Si(111) surface with each topmost Si atom capped by a single OH, etch step (*Si)3Si(OH) + HBr(g) → (*Si)3SiBr + H2O(g) (HBr replacing OH), 1.15 nm² cell by HSE06-D3(BJ)//r2SCAN+rVV10 (remark: its k-points omit Γ, so the gap may be too wide; the saddle covers only a later part of the step) => calculated electronic band gap of the thin slab in the transition structure, with surface states included 1.73 eV